formula & space group & system & method & remark & result \\
\hline
Ti2NbAl5 & Pmm2 & - & DFT-r2SCAN & - & density of states within about 0.2 eV of the Fermi level 0.435 states/eV per atom \\
V2O5 & I4/mmm & at 16 GPa & DFT-r2SCAN & - & density of states within about 0.2 eV of the Fermi level 0.170 states/eV per atom \\
orthorhombic HfNTi & Pmn2$_1$ & +3.6% [010] uniaxial strain, lateral dimensions fixed & DFT-PBE & doubtful: the average over energy may be far from the value at the Fermi level itself, and can even change the other way & density of states within about 0.2 eV of the Fermi level 0.496 states/eV per atom \\
NbWS2Te2 & P-6m2 & +2.25% shear strain between [11-20] and [0001] & rev-vdW-DF2 & - & density of states within about 0.2 eV of the Fermi level 0.743 states/eV per atom; energy relative to the unstrained cell 0.618 meV/atom; shear stress 0.389 GPa \\
hexagonal Al$_2$BrN & P$\bar{6}$m2 & lattice fixed to that of Ga$_2$NBr & DFT-r2SCAN & - & density of states within about 0.2 eV of the Fermi level 0.077 states/eV per atom \\
hexagonal NiSc$_6$Te$_2$ & P$\bar{6}$2m & under uniaxial strain of -0.8% in the [11$\bar{2}$0] direction & DFT-PBEsol & - & density of states within about 0.2 eV of the Fermi level 1.255 states/eV per atom; energy relative to the unstrained cell 0.084 meV/atom; uniaxial stress, positive in tension -0.473 GPa \\
NiAs-type VP & P63/mmc & - & DFT-PBEsol & - & density of states within about 0.2 eV of the Fermi level 0.599 states/eV per atom \\
monoclinic Co$_2$Fe$_2$NiPd$_3$ & P2/m & - & DFT-r2SCAN & - & density of states within about 0.2 eV of the Fermi level 0.656 states/eV per atom; spin polarisation near the Fermi level -60.57 %; largest spin moment on one atom 3.214 μB \\